the gas-phase dissociative ionization e⁻ + Hacnac → CH3NHC(CH)CH3 + CH3CO⁺ + 2 e⁻, parent molecule: 4-methylamino-3-penten-2-one by B2GP-PLYP-D3(BJ)//ωB97X-D3(BJ) (remark: this method's mean absolute error is over its lab check's limit) => 0 K thermochemical threshold energy 11.51 eV
the gas-phase dissociative ionization e⁻ + SnBr2 → SnBr⁺ + Br + 2 e⁻ by CCSD(T)//ωB97X-D3(BJ) (remark: not checked against measurements) => 0 K thermochemical threshold energy 10.39 eV
gas-phase dissociative electron attachment e⁻ + HfCp(OH) → HfCp + OH⁻ by CCSD(T)//ωB97X-D3(BJ) (remark: not checked against measurements; spin-contaminated) => 0 K thermochemical threshold energy 3.86 eV
the gas-phase dissociative ionization e⁻ + InMe2(OiPr) → InMe(OiPr)⁺ + CH3 + 2 e⁻ by CCSD(T)//ωB97X-D3(BJ) (remark: not checked against measurements) => 0 K thermochemical threshold energy 9.03 eV
the gas-phase ion-pair formation e⁻ + SnClI3 → SnI3⁺ + Cl⁻ + e⁻ by CCSD(T)//ωB97X-D3(BJ) (remark: not checked against measurements) => 0 K thermochemical threshold energy 7.52 eV
gas-phase electron-impact dissociative ionization e + SnOBr → SnBr⁺ + O + 2e by ωB97M-V//ωB97X-D3(BJ) (remark: not checked against measurements) => 0 K thermochemical threshold energy 10.45 eV
dipolar dissociation (DD) channel e⁻ + ZrH3Cl → Cl⁻ + [ZrH3]⁺ + e⁻ (gas phase) by PBE0-D3(BJ)//ωB97X-D3(BJ) (remark: not checked against measurements) => 0 K thermochemical threshold energy 9.17 eV
gas-phase DI process e⁻ + PH2(SH) → 2e⁻ + PH2⁺ + SH by r2SCAN-D4//ωB97X-D3(BJ) (remark: not checked against measurements) => 0 K thermochemical threshold energy 12.85 eV
gas-phase dissociative ionization e⁻ + SiH2(OMe) → SiH(OMe)⁺ + H + 2 e⁻ by r2SCAN-D4//ωB97X-D3(BJ) (remark: not checked against measurements) => 0 K thermochemical threshold energy 10.72 eV
the gas-phase ion-pair formation e⁻ + HfHF2 → HfHF⁺ + F⁻ + e⁻ by r2SCAN-D4//ωB97X-D3(BJ) (remark: not checked against measurements) => 0 K thermochemical threshold energy 11.00 eV
gas-phase dissociative electron attachment e⁻ + AsCl2(NEtMe) → AsCl(NEtMe)⁻ + Cl by CCSD(T)//ωB97X-D3(BJ) (remark: not checked against measurements) => 0 K thermochemical threshold energy 1.84 eV
the gas-phase dissociative electron attachment e⁻ + MgCl(SH) → Mg(SH)⁻ + Cl by B2GP-PLYP-D3(BJ)//ωB97X-D3(BJ) (remark: not checked against measurements) => 0 K thermochemical threshold energy 3.35 eV
gas-phase dissociative ionization e⁻ + SiBr(NMe2) → Si(NMe2)⁺ + Br + 2 e⁻ by r2SCAN-D4//ωB97X-D3(BJ) (remark: not checked against measurements) => 0 K thermochemical threshold energy 10.38 eV
gas-phase dissociative ionization e⁻ + HNEt2 → CH3CHNHCH2CH3 + H⁺ + 2 e⁻, parent molecule: diethylamine by B2GP-PLYP-D3(BJ)//ωB97X-D3(BJ) (remark: this method's mean absolute error is over its lab check's limit) => 0 K thermochemical threshold energy 17.35 eV
the gas-phase dissociative ionization e⁻ + CF2ICF2I → CF2ICF2⁺ + I + 2 e⁻, parent molecule: tetrafluoro-1,2-diiodoethane by PBE0-D3(BJ)//ωB97X-D3(BJ) => 0 K thermochemical threshold energy 10.52 eV
gas-phase dissociative ionization e⁻ + SiMe2(SH) → SiMe(SH)⁺ + CH3 + 2 e⁻ by ωB97M-V//ωB97X-D3(BJ) (remark: not checked against measurements) => 0 K thermochemical threshold energy 10.35 eV
gas-phase DI process e⁻ + MoO(NH2)2 → 2e⁻ + MoO(NH2)⁺ + NH2 by B2GP-PLYP-D3(BJ)//ωB97X-D3(BJ) (remark: not checked against measurements; a ground state's spin is unsure) => 0 K thermochemical threshold energy 11.25 eV
dissociative attachment process e + IrBr(CO) → Br⁻ + Ir(CO) in the gas phase by r2SCAN-D4//ωB97X-D3(BJ) (remark: not checked against measurements) => 0 K thermochemical threshold energy -0.33 eV
dissociative electron ionisation of isolated HfCl4(AsH3) (products: HfCl4, AsH3⁺, 2 e⁻) by r2SCAN-D4//ωB97X-D3(BJ) (remark: not checked against measurements) => 0 K thermochemical threshold energy 9.97 eV
gas-phase DI process e⁻ + GaF(OH)2 → 2e⁻ + GaF(OH)⁺ + OH by ωB97M-V//ωB97X-D3(BJ) (remark: not checked against measurements) => 0 K thermochemical threshold energy 12.72 eV
the gas-phase dissociative ionization e⁻ + Cu(acac)(NCMe) → Cu(NCMe)⁺ + acac + 2 e⁻, NCMe: acetonitrile, acac: acetylacetonato by ωB97M-V//ωB97X-D3(BJ) (remark: not checked against measurements) => 0 K thermochemical threshold energy 9.54 eV
the gas-phase dissociative ionization e⁻ + WO2Br → WOBr⁺ + O + 2 e⁻ by PBE0-D3(BJ)//ωB97X-D3(BJ) (remark: not checked against measurements) => 0 K thermochemical threshold energy 15.32 eV
the gas-phase dissociative ionization e⁻ + Ru(CO)3(N2) → Ru(CO)3⁺ + N2 + 2 e⁻ by r2SCAN-D4//ωB97X-D3(BJ) (remark: not checked against measurements) => 0 K thermochemical threshold energy 8.69 eV
gas-phase electron-impact dissociative ionization e + NiOI → NiI⁺ + O + 2e by ωB97M-V//ωB97X-D3(BJ) (remark: not checked against measurements; unsure, as CCSD(T) disagrees; a ground state's spin is unsure) => 0 K thermochemical threshold energy 11.55 eV